Calculated properties

| compound | symmetry | case | method | E_surf [J/m^2] |
|---|---|---|---|---|
| SrPtIn | P-62m | (10-10) surface, 6.6 Å film | GGA-PBEsol | 0.84 |